DFT results

* aqueous cleavage of the B-N bond of B(OH)2-NHBH2 (a cluster model of boron nitride) by F⁻, 3 additional explicit H₂O, etchant at 1 mol L⁻¹, associative reaction path: PBE0-D3(BJ)/SMD//B3LYP-D4 (remark: this method missed its lab check) ΔG_RC relative to isolated reactants (T = 25 °C) 20.9 kJ/mol, first transition-state free energy referenced to the reactants at infinite separation (boron–fluorine bond formation, 25 °C) 54.6 kJ/mol, free energy of the adduct intermediate relative to the isolated reactants at 25 °C 30.4 kJ/mol, Gibbs energy of the B–N cleavage/H-transfer transition state TS2 at 25 °C relative to the reactants at infinite separation 112.6 kJ/mol, Gibbs free energy of the product complex relative to the separated reactants at 25 °C -4.1 kJ/mol
* the aqueous cleavage of the Si-O bond of Si(OSiH3)3-OH (a cluster model of SiO2) by HF with H3PO4, 3 further explicit waters, etchant at 1 mol/L, its parts already together, associative path: r2SCAN-D4/SMD//B3LYP-D4 (remark: this method missed its lab check) ΔG_RC relative to isolated reactants (T = 25 °C) 12.4 kJ/mol, ΔG‡(TS1) vs. separated reactants (Si–F formation + H transfer, 25 °C) 47.3 kJ/mol, Gibbs energy change from the separated reactants to the first intermediate (adduct) at 25 °C 38.6 kJ/mol, Gibbs free energy of the second intermediate (adduct) relative to the separated reactants at 25 °C 39.2 kJ/mol, ΔG(separated reactants → adduct IM3) at 25 °C 33.0 kJ/mol, ΔG‡ of TS4 (Si–O bond scission) measured from the separated reactants at 25 °C 37.8 kJ/mol